First-principles data

Formula & Case & Theory & Remark & gas-phase electronic contribution to ΔG‡ at 25 °C [kJ mol⁻¹] & Continuum solvation contribution to the Gibbs energy of activation at 25 °C [kJ mol⁻¹] & Contribution of the zero-point energy change to the free energy of activation at 25 °C [kJ mol⁻¹] & Thermal contribution to the activation enthalpy (excluding zero-point energy) at 25 °C [kJ mol⁻¹] & Entropy correction (-TΔS) to the Gibbs activation energy at 25 °C [kJ mol⁻¹] \\
\hline
Si–C bond cleavage by HF in the low-k organosilicate cluster model Si(OH)$_{3}$-CH$_{3}$ in aqueous solution & 3 further explicit waters, etchant at 1 mol/L, associative path & ωB97M-V/SMD//B3LYP-D4 & this method missed its lab check & 101.7 & 3.5 & 4.1 & -2.5 & 54.2 \\
the aqueous cleavage of the Si-O bond of Si(OH)F2-OH by HF with H3O⁺ & 3 further explicit waters, etchant at 1 mol/L, its parts already together, associative path & ωB97M-V/SMD//B3LYP-D4 & this method missed its lab check & 1.1 & -22.7 & 13.7 & -1.3 & 54.9 \\
aqueous Al-O scission with F⁻ as the etching species (Al(OH)F(H$_{2}$O)-OAl(OH)$_{2}$(H$_{2}$O) cluster for Al$_{2}$O$_{3}$) & 3 further explicit waters, etchant at 1 mol/L, a path on which the metal first binds the new group & ωB97M-V/SMD//B3LYP-D4 & this method missed its lab check; the metal has fewer neighbors than in many solids, so may react far more easily than its film; the metal may hold too few waters; ωB97M-V's barriers on metals are below measured ones; forms with a further bridge, which can be much lower, were left out & 48.4 & -13.3 & -6.1 & -0.6 & -0.7 \\
aqueous Si-N scission with F⁻ as the etching species (Si(OH)$_{3}$-NHSi(CH$_{3}$)$_{3}$ cluster for SiCN) & 3 further explicit waters, etchant at 1 mol/L, associative path & ωB97M-V/SMD//B3LYP-D4 & this method missed its lab check; ωB97M-V's Si-N barriers are far below those from measured etch rates & -65.8 & 54.0 & 11.7 & -9.1 & 77.7 \\
aqueous oxidation of the Si-Si bond of SiH(OSiH3)(SiH3)-SiH3 (a cluster model of silicon's native oxide) by H2O2 & 3 further explicit waters, etchant at 1 mol/L, multistep oxidation & ωB97M-V/SMD//B3LYP-D4 & this method missed its lab check & 26.5 & 11.6 & -3.5 & -4.7 & 63.7 \\
Si–Ge oxidation reaction between HO$_{2}$⁻ and the SiH$_{2}$(GeH$_{3}$)–GeH$_{3}$ molecular cluster model of SiGe in aqueous solution & 3 further explicit waters, etchant at 1 mol/L, multistep oxidation & ωB97M-V/SMD//B3LYP-D4 & this method missed its lab check; ωB97M-V's barriers for Ge and SiGe are far above those from measured etch rates & -82.5 & 83.2 & 4.3 & 1.1 & 51.0 \\
the aqueous cleavage of the Si-H bond of Si(OH)3-H by F⁻ & 3 further explicit waters, etchant at 1 mol/L, associative path & ωB97M-V/SMD//B3LYP-D4 & this method missed its lab check & -61.5 & 70.7 & 6.3 & -6.0 & 64.4 \\
cleavage of the Ga–O bond by H$_{2}$O$_{2}$ (O–O bond retained) in water for the Ga(OH)F(H$_{2}$O)-OGa(OH)$_{2}$(H$_{2}$O) cluster model of Ga$_{2}$O$_{3}$ & 3 further explicit waters, etchant at 1 mol/L, a path on which the metal first binds the new group & ωB97M-V/SMD//B3LYP-D4 & this method missed its lab check; the metal has fewer neighbors than in many solids, so may react far more easily than its film; the metal may hold too few waters; ωB97M-V's barriers on metals are below measured ones; forms with a further bridge, which can be much lower, were left out & 80.9 & -22.6 & -9.7 & -0.6 & 0.0 \\
H$_{3}$O⁺-assisted cleavage of the Si–N bond by HF in water for the Si(CH$_{3}$)(NH$_{2}$)$_{2}$-NHSiH$_{3}$ cluster model of SiCN & 3 further explicit waters, etchant at 1 mol/L, its parts already together, associative path & ωB97M-V/SMD//B3LYP-D4 & this method missed its lab check; probably overstates the barrier, as another protonated group would leave first; another path, with a much lower barrier, may be taken instead; ωB97M-V's Si-N barriers are far below those from measured etch rates & 58.3 & -10.7 & -1.4 & -5.3 & 11.1 \\
aqueous silicon–hydrogen bond oxidation in the SiH(GeH$_{3}$)F–H cluster model of SiGe with HO$_{2}$⁻ as the oxidizing agent & 3 further explicit waters, etchant at 1 mol/L, multistep oxidation & ωB97M-V/SMD//B3LYP-D4 & this method missed its lab check; probably too high, as this functional overestimates saddles with a long O-O bond & 69.8 & 10.2 & -7.6 & -1.1 & 3.6 \\
the aqueous cleavage of the Si-Si bond of SiH(OH)-SiH2 in the ring SiH(OH)(SiH2)3 (a cluster model of amorphous silicon) by F⁻ & 3 further explicit waters, etchant at 1 mol/L, associative path & ωB97M-V/SMD//B3LYP-D4 & this method missed its lab check & -118.0 & 81.1 & 12.4 & -3.0 & 61.8 \\
OH⁻-induced splitting of Ge(OH)$_{3}$-SiH$_{3}$ (SiGe model cluster) at its Ge–Si bond under aqueous conditions & 3 further explicit waters, etchant at 1 mol/L, associative path & ωB97M-V/SMD//B3LYP-D4 & this method missed its lab check; ωB97M-V's barriers for Ge and SiGe are far above those from measured etch rates & -71.8 & 90.8 & 2.9 & -4.4 & 63.4 \\
aqueous oxidation of the Si-C bond of Si(OH)3-CH2SiH3 (a cluster model of SiC or SiCO) by H2SO5 & 3 further explicit waters, etchant at 1 mol/L, its parts already together, multistep oxidation & ωB97M-V/SMD//B3LYP-D4 & this method missed its lab check; probably too high, as this functional overestimates saddles with a long O-O bond & 22.0 & 63.9 & 6.3 & -1.7 & 58.1 \\
aqueous Hf-O scission with F⁻ as the etching species (Hf(OH)$_{3}$-OHf(OH)$_{3}$ cluster for HfO$_{2}$) & 1 further explicit water, etchant at 1 mol/L, a path on which the metal first binds the new group & ωB97M-V/SMD//B3LYP-D4 & this method missed its lab check; the metal has fewer neighbors than in many solids, so may react far more easily than its film; the metal may hold too few waters; with so few waters the separated reactants lie too high, so the etchant seems too reactive; ωB97M-V's barriers on metals are below measured ones; forms with a further bridge, which can be much lower, were left out & 57.7 & 4.8 & -1.2 & -2.9 & 5.7 \\
aqueous silicon nitride etch step in which water breaks the Si-N bond of the model cluster Si(NHSiH$_{3}$)$_{2}$F-NHSiH$_{3}$ with the help of ethylene diamine & 3 further explicit waters, etchant at 1 mol/L, associative path & ωB97M-V/SMD//B3LYP-D4 & this method missed its lab check; ωB97M-V's Si-N barriers are far below those from measured etch rates & -30.9 & 7.9 & 9.1 & -1.0 & 58.1 \\
aqueous oxidation of the Si-Ge bond of SiH2(GeH3)-GeH3 (a cluster model of SiGe) by peracetic acid with HF & 3 further explicit waters, etchant at 1 mol/L, its parts already together, one-step oxidation & ωB97M-V/SMD//B3LYP-D4 & this method missed its lab check; ωB97M-V's barriers for Ge and SiGe are far above those from measured etch rates & 82.3 & -15.7 & -0.8 & 1.6 & 51.4 \\
the aqueous cleavage of the Ge-O bond of Ge(OH)3-OSi(OH)3 (a cluster model of SiGe's oxide) by F⁻ & 3 further explicit waters, etchant at 1 mol/L, associative path & ωB97M-V/SMD//B3LYP-D4 & this method missed its lab check & 51.3 & 12.7 & -3.2 & -3.3 & 6.8 \\
hydrolytic cleavage of the silicon–oxygen bond of the SiO$_{2}$ model compound Si(OH)F$_{2}$-OSiH$_{3}$ facilitated by aqueous HF & 3 further explicit waters, etchant at 1 mol/L, associative path & ωB97M-V/SMD//B3LYP-D4 & this method missed its lab check & -11.6 & -3.2 & 9.8 & -2.8 & 59.5 \\
acid-mediated hydrolysis of the germanium–fluorine bond of the [GeF$_{4}$–F]⁻ ion by H$_{3}$O⁺ in aqueous medium & 3 further explicit waters, etchant at 1 mol/L, associative path & ωB97M-V/SMD//B3LYP-D4 & this method missed its lab check & -326.1 & 318.9 & 6.4 & -4.9 & 62.9 \\
wet-etch step in which acid hydrolysis with H$_{3}$O⁺(aq) breaks the B-O bond of B(OH)$_{2}$-OSi(OH)$_{3}$ (model cluster for borosilicate glass) & 3 further explicit waters, etchant at 1 mol/L, associative path & ωB97M-V/SMD//B3LYP-D4 & this method missed its lab check; probably too high, as the hydronium must stay beside the bond & -32.2 & 36.8 & 9.2 & -6.3 & 68.0 \\
H$_{3}$PO$_{4}$ pathway for Si–N cleavage of the SiO_xN_y model cluster Si(NHSiH$_{3}$)(OSiH$_{3}$)(OH)-NHSiH$_{3}$ in water & 3 further explicit waters, etchant at 1 mol/L, associative path & ωB97M-V/SMD//B3LYP-D4 & this method missed its lab check; ωB97M-V's Si-N barriers are far below those from measured etch rates & -128.6 & 84.8 & 21.4 & -7.2 & 74.6 \\
HF$_{2}$⁻-induced splitting of Si(OH)$_{3}$-OSiH$_{3}$ (SiO$_{2}$ model cluster) at its Si–O bond under aqueous conditions & 4 further explicit waters, etchant at 1 mol/L, associative path & ωB97M-V/SMD//B3LYP-D4 & this method missed its lab check & -99.3 & 71.0 & 18.6 & -6.8 & 67.8 \\
Si–N bond-breaking reaction of Si(NH$_{2}$)$_{3}$-NH$_{2}$ (a cluster representing silicon nitride) with HF and HCl in water & 3 further explicit waters, etchant at 1 mol/L, its parts already together, associative path & ωB97M-V/SMD//B3LYP-D4 & this method missed its lab check; ωB97M-V's Si-N barriers are far below those from measured etch rates & 50.6 & 16.1 & -17.8 & 4.8 & -12.4 \\
reaction in which H$_{2}$SO$_{5}$ in water oxidizes the germanium–silicon bond of the SiGe model cluster Ge(SiH$_{3}$)(OH)$_{2}$-SiH$_{3}$ & 3 further explicit waters, etchant at 1 mol/L, its parts already together, multistep oxidation & ωB97M-V/SMD//B3LYP-D4 & this method missed its lab check; a lower path may exist; ωB97M-V's barriers for Ge and SiGe are far above those from measured etch rates & 41.8 & -0.9 & 0.1 & 1.0 & 52.3 \\